Within DFT-r2SCAN, an In atom (bonded to 6 O; 2.95 Å from the defect) at an O vacancy holding one H (charge -1; as H on metal; the missing O was bonded to 2 In and 1 Ga; nearest metals Ga at 2.1 Å, Ga at 2.3 Å, In at 2.6 Å, In at 2.8 Å and In at 3.5 Å) in amorphous form of InGaZnO₄ (remark: not checked against measurements; a learned potential made the glass; it may ionize in a larger cell; metals trap two of the electrons, and in HSE06 such forms are almost never as stable as charge +1; without the cell's charged background, about 0.2 eV higher per unit of positive charge; with the core hole its sign may differ) is found to have an In 1s binding energy shift in the initial-state approximation, relative to the In mean in the pristine film of 0.08 eV and a defect-induced initial-state shift in the In 1s binding energy of the same atom of -0.15 eV.
Within DFT-r2SCAN, an In atom (bonded to 4 O and 1 H; to 5 O without the defect; 2.13 Å from the defect) at interstitial H (charge -1; as H on metal; nearest metals Zn at 1.7 Å, Zn at 1.8 Å, In at 2.1 Å, Zn at 3.1 Å and Zn at 3.7 Å) in amorphous oxide of In and Zn in the atomic ratio 1:2 (remark: not checked against measurements; a learned potential made the glass; usually not the lowest form at this charge; without the cell's charged background, about 0.2 eV higher per unit of positive charge; with the core hole its sign may differ) is found to have an In 1s binding energy shift in the initial-state approximation, relative to the In mean in the pristine film of 0.36 eV and a defect-induced initial-state shift in the In 1s binding energy of the same atom of -0.19 eV.
Within DFT-r2SCAN, an In atom (bonded to 5 O; 3.06 Å from the defect) at interstitial H (charge +1; as a hydroxyl; nearest metals In at 2.9 Å, In at 2.9 Å, In at 2.9 Å, In at 3.1 Å and In at 3.1 Å) in amorphous form of In₂O₃ (remark: not checked against measurements; a learned potential made the glass; without the cell's charged background, about 0.2 eV higher per unit of positive charge; with the core hole its sign may differ) is found to have an In 1s binding energy shift in the initial-state approximation, relative to the In mean in the pristine film of 0.34 eV and a defect-induced initial-state shift in the In 1s binding energy of the same atom of 0.02 eV.
Within DFT-r2SCAN, an In atom (bonded to 6 O; 2.99 Å from the defect) at interstitial H (charge +1; as a hydroxyl; nearest metals In at 2.4 Å, In at 2.5 Å, Ga at 2.6 Å, In at 2.8 Å and In at 3.0 Å) in amorphous In-Ga-Zn oxide (In:Ga:Zn = 2:1:1) (remark: not checked against measurements; a learned potential made the glass; without the cell's charged background, about 0.2 eV higher per unit of positive charge; with the core hole its sign may differ) is found to have an In 1s binding energy shift in the initial-state approximation, relative to the In mean in the pristine film of 0.18 eV and a defect-induced initial-state shift in the In 1s binding energy of the same atom of 0.08 eV.
An In atom (bonded to 5 O and 1 H; to 6 O without the defect; 2.13 Å from the defect) at an O vacancy holding two H (charge 0; as two H on metals; the missing O was bonded to 2 In, 1 Ga and 1 Zn; nearest metals Ga at 2.0 Å, In at 2.4 Å, Zn at 2.4 Å, In at 2.5 Å and In at 3.2 Å) in amorphous In-Ga-Zn-O (In:Ga:Zn = 4:1:1) was studied in DFT-r2SCAN (remark: not checked against measurements; a learned potential made the glass; with the core hole its sign may differ), where its In 1s binding energy shift in the initial-state approximation, relative to the In mean in the pristine film equals -0.07 eV and its defect-induced initial-state shift in the In 1s binding energy of the same atom equals 0.34 eV.
An In atom (bonded to 6 O; 3.39 Å from the defect) at interstitial H (charge +1; as a hydroxyl; nearest metals In at 2.5 Å, In at 2.6 Å, Zn at 2.8 Å, In at 3.1 Å and Ga at 3.3 Å) in amorphous In-Ga-Zn oxide (In:Ga:Zn = 10:1:1) was studied in DFT-r2SCAN (remark: not checked against measurements; a learned potential made the glass; without the cell's charged background, about 0.2 eV higher per unit of positive charge; with the core hole its sign may differ), where its In 1s binding energy shift in the initial-state approximation, relative to the In mean in the pristine film equals -0.26 eV and its defect-induced initial-state shift in the In 1s binding energy of the same atom equals 0.01 eV.
An In atom (bonded to 5 O; 3.25 Å from the defect) at an O vacancy holding one H (charge +1; as H on metal; the missing O was bonded to 1 In, 2 Ga and 1 Zn; nearest metals Ga at 1.8 Å, Zn at 2.0 Å, Ga at 2.3 Å, In at 2.6 Å and In at 3.3 Å) in amorphous In-Ga-Zn-O (In:Ga:Zn = 2:1:3) was studied in DFT-r2SCAN (remark: not checked against measurements; a learned potential made the glass; without the cell's charged background, about 0.2 eV higher per unit of positive charge; with the core hole its sign may differ), where its In 1s binding energy shift in the initial-state approximation, relative to the In mean in the pristine film equals 0.32 eV and its defect-induced initial-state shift in the In 1s binding energy of the same atom equals 0.16 eV.
Within DFT-r2SCAN, an In atom (bonded to 6 O; 3.51 Å from the defect) at an O vacancy holding one H (charge +1; as H on metal; the missing O was bonded to 3 In and 1 Zn; nearest metals Zn at 1.8 Å, In at 2.1 Å, In at 2.5 Å, In at 2.6 Å and Zn at 3.6 Å) in amorphous In-Ga-Zn-O (In:Ga:Zn = 3:1:2) (remark: not checked against measurements; a learned potential made the glass; without the cell's charged background, about 0.2 eV higher per unit of positive charge; with the core hole its sign may differ) is found to have an In 1s binding energy shift in the initial-state approximation, relative to the In mean in the pristine film of 0.35 eV and a defect-induced initial-state shift in the In 1s binding energy of the same atom of -0.04 eV.